Simulation summary

- BaAu2GaSi (P4/nmm), neutral Si vacancy, 30-atom cell, from the pure elements: vdW-DF-cx (remark: doubtful: it includes the strain energy of another functional's geometry) formation energy E_f 1.41 eV
- trigonal Pb6S2Se3Te (P3m1, No. 156), neutral antisite Se on the S sublattice (site 1 of 2), supercell size: 36 atoms, reference: pure elements: DFT (LDA) (remark: doubtful: it includes the strain energy of another functional's geometry) formation energy E_f 0.05 eV
- Ga4AlAsSb4 (Imm2), neutral Al-on-Sb antisite (site 1 of 4), 30-atom cell, from the pure elements: DFT-HSE06 (remark: doubtful: it includes the strain energy of another functional's geometry) formation energy E_f 2.66 eV
- monoclinic Ag2P2O7 (C2/m, No. 12), neutral O monovacancy (site 3 of 3), supercell size: 33 atoms, reference: pure elements: DFT-PBEsol formation energy E_f 2.52 eV
- In4Al3Sb7 (Imm2), neutral In vacancy (site 2 of 2), 28-atom cell, from the pure elements: PET-MAD-S 1.6 (machine-learned potential) formation energy E_f 2.84 eV
- tetragonal InKTe2 (I4/mcm, No. 140), neutral Te interstitial, supercell size: 32 atoms, reference: pure elements: r2SCAN+rVV10 formation energy E_f 1.69 eV
- rhombohedral Mo2SSe2Te (R3m, No. 160), neutral antisite Mo on the Te sublattice, supercell size: 24 atoms, reference: pure elements: DFT-HSE06 (remark: doubtful: it includes the strain energy of another functional's geometry) formation energy E_f 3.88 eV
- monoclinic TiZr2C2 (C2/m, No. 12), neutral Ti monovacancy, supercell size: 30 atoms, reference: pure elements: DFT-PBEsol formation energy E_f 4.85 eV
- Ti2MoAlC2 (P63mc), neutral Ti-on-Al antisite, 48-atom cell, from the pure elements: DFT-r2SCAN formation energy E_f 0.90 eV
- orthorhombic NiPt2Co (Pmm2, No. 25), neutral antisite Pt on the Ni sublattice, supercell size: 32 atoms, reference: pure elements: DFT-PBEsol formation energy E_f 0.10 eV
- rhombohedral tungsten diboride (WB2) (R-3m, No. 166), neutral interstitial O, boron-rich, 36 atoms/cell: rMS-RPBEl (remark: doubtful: it includes the strain energy of another functional's geometry) formation energy E_f 1.96 eV
- K2CuP (Cmcm), neutral K vacancy, 32-atom cell, from the pure elements: SevenNet-l3i5 (machine-learned potential) formation energy E_f 0.47 eV
- YNiBi (I-4m2), neutral Y vacancy, under +2% of biaxial strain in the (001) plane, 24-atom cell, from the pure elements: DFT-PBEsol formation energy E_f 4.02 eV
- r-boron nitride (R3m, No. 160), neutral interstitial H, boron-rich, 50 atoms/cell: OFR2 (remark: doubtful: it includes the strain energy of another functional's geometry) formation energy E_f 3.15 eV
- rhombohedral CdPbSeTe (R3m, No. 160), neutral antisite Te on the Pb sublattice, supercell size: 28 atoms, reference: pure elements: DFT-r2SCAN (remark: doubtful: it includes the strain energy of another functional's geometry) formation energy E_f 3.09 eV
- hexagonal Hf4GePN2 (P-6m2, No. 187), neutral interstitial O, supercell size: 32 atoms, reference: pure elements: MACE-MPA-0 (machine-learned potential) formation energy E_f -2.25 eV